First-principles data

## Σ51 (551)[1-10] symmetric tilt grain boundary in fcc Ag
DFT-r2SCAN results
minimum Ag-Ag internuclear distance: 2.64 angstrom